compound, space group, case, method, result
CoWI5, "C2/m, no. 12", -, r2SCAN+U+rVV10, volumetric mass density 5.49 g cm⁻³; E_hull (compound itself excluded from the hull) 40 meV/atom
LaMgBeH7, "P1, no. 1", -, r²SCAN, volumetric mass density 2.92 g cm⁻³; E_hull (compound itself excluded from the hull) 38 meV/atom; crystal binding energy relative to isolated atoms 2.93 eV per atom
LuBiTa2O8, C2, -, r²SCAN, volumetric mass density 9.68 g cm⁻³; E_hull (compound itself excluded from the hull) 35 meV/atom; crystal binding energy relative to isolated atoms 6.71 eV per atom
CsNa2I3, "Immm, no. 71", -, r2SCAN+rVV10, volumetric mass density 3.73 g cm⁻³; E_hull (compound itself excluded from the hull) 37 meV/atom; crystal binding energy relative to isolated atoms 2.78 eV per atom
K3NiOTe, "P21, no. 4", -, r²SCAN, volumetric mass density 2.93 g cm⁻³; crystal binding energy relative to isolated atoms 3.18 eV per atom
Be2BrF3, "P21, no. 4", -, r²SCAN, volumetric mass density 2.75 g cm⁻³; E_hull (compound itself excluded from the hull) 22 meV/atom
Ba4Pa2O9, C2, no spin, r²SCAN, volumetric mass density 7.01 g cm⁻³; crystal binding energy relative to isolated atoms 6.57 eV per atom
LiH6AsO6, "P21, no. 4", -, r2SCAN+rVV10, volumetric mass density 3.10 g cm⁻³; E_hull (compound itself excluded from the hull) -7 meV/atom; crystal binding energy relative to isolated atoms 3.88 eV per atom
TiCoH6, "R-3m, no. 166", -, r²SCAN, volumetric mass density 3.99 g cm⁻³; E_hull (compound itself excluded from the hull) 219 meV/atom; crystal binding energy relative to isolated atoms 2.91 eV per atom; D(EF) 0.39 per eV per atom
KAsO3, "P212121, no. 19", -, r²SCAN, volumetric mass density 3.06 g cm⁻³; E_hull (compound itself excluded from the hull) 10 meV/atom; crystal binding energy relative to isolated atoms 4.11 eV per atom
Sr4Ni3O9, "P-6, no. 174", -, r²SCAN, volumetric mass density 5.34 g cm⁻³; crystal binding energy relative to isolated atoms 4.95 eV per atom
NbTeCl, "P31m, no. 157", -, r2SCAN+rVV10, volumetric mass density 5.60 g cm⁻³; E_hull (compound itself excluded from the hull) 144 meV/atom; crystal binding energy relative to isolated atoms 4.46 eV per atom